With HSE03, we obtain for MgO a computed bandgap energy of 6.16 eV. As measured, MgO (Fm-3m) has a band gap of 7.8 eV (direct).

Calculations on Cr2O3 (#167) (ε_biax = +1% in the (0001) plane) with DFT (PBEsol) yield a highest spin magnetic moment among all atomic sites of 2.457 μB, a strain energy of 1.218 meV per atom and a ⟨σ_∥⟩ (tension positive) of 2.359 GPa. Measurements on unstrained Cr2O3 (corundum, R-3c) find an ordered moment of 2.8 μB (for Cr, neutron diffraction).

With SCAN, we obtain for MgAl2ZrO6 (P4/mmm) (remark: doubtful) a hole effective mass (harmonic mean over directions) of 1.630 m_e.

With MACE-MPA-0 (machine-learned potential), we obtain for Al8MoTi3 (#38) a volume per atom of 15.6 Å³ per atom.